orthorhombic BaNi$_2$Si$_2$ (Cmcm); r²SCAN; Re(ε) at 633 nm -1.8; ε$_2$ at 633 nm 15
cubic Ra (Im-3m); r²SCAN; Re(ε) at 633 nm -5.2; ε$_2$ at 633 nm 13
orthorhombic ZrZn$_2$Ge$_2$ (Cmcm); r²SCAN; Re(ε) at 633 nm 4.8; ε$_2$ at 633 nm 33
monoclinic ScNiZn$_{11}$ (C2/m); r²SCAN; Re(ε) at 633 nm -1.2; ε$_2$ at 633 nm 21
orthorhombic Hf$_2$NbC$_3$ (Pnma); r²SCAN; Re(ε) at 633 nm 7.0; ε$_2$ at 633 nm 7.5
Y2ZrPt9 (P4/mmm); r²SCAN; Re(ε) at 633 nm 23; ε$_2$ at 633 nm 31
tetragonal LaNiCuGa$_2$ (P4/nmm); r²SCAN; Re(ε) at 633 nm -6.6; ε$_2$ at 633 nm 13
tetragonal MnFe$_4$Al$_3$ (P4/mmm); r²SCAN; Re(ε) at 633 nm 1.6; ε$_2$ at 633 nm 24
orthorhombic LaYPdCu (Amm2); r²SCAN; Re(ε) at 633 nm -2.1; ε$_2$ at 633 nm 14
monoclinic Mg$_2$Pd$_8$Ga (C2/m); r²SCAN; Re(ε) at 633 nm -7.5; ε$_2$ at 633 nm 19
hexagonal LuRhSn (P-62m); r²SCAN; Re(ε) at 633 nm 9.5; ε$_2$ at 633 nm 12
orthorhombic HfZrNi$_2$ (Amm2); r²SCAN; Re(ε) at 633 nm -0.39; ε$_2$ at 633 nm 21